Computed values

## a-SiO2 (4.1 OH/nm²), adsorbed product of the step O-H* + Si2H6 → O-SiH3* + SiH4, adsorbed at an areal density of 0.69/nm²
r²SCAN on r²SCAN+rVV10 geometries results
remark: one small patch, and a learned potential made the glass; the surface is metastable, as it has a lower form; the product may have lower forms
change in vacuum level on adsorption (after minus before): 0.06 eV